Computed values

We ran r²SCAN on orthorhombic Mn-Pd compound MnPd2 (Pnma, no. 62) and found that its cell volume per atom is 14.9 Å3/atom. When Na2SiP2 (Ibam) is calculated with AFQMC on cohesion (against r²SCAN+rVV10), the auxiliary-field quantum Monte Carlo correction to the cohesive energy is -0.05 eV atom⁻¹. We ran PBEsol+DMFT at 600 K with a fixed double counting, paramagnetic on rhombohedral Hf4TiC5 (hafnium titanium carbide) (R-3m, no. 166) and found that its DMFT spectral gap in the paramagnetic state is 0.0 eV, its mass enhancement m*/m from DFT+DMFT is 1.01, its DMFT electronic specific heat coefficient per formula unit is 3.4 mJ/(mol K²), its largest unscreened (instantaneous) local moment along one axis within DMFT is 1.47 Bohr magnetons and its largest dynamically screened local magnetic moment along a single axis in the paramagnetic phase (DMFT) is 0.02 Bohr magnetons. We ran r²SCAN on the (201) surface of strontianite (SrCO3) (Pnma) and found that its surface energy per unit area is 0.59 J/m2.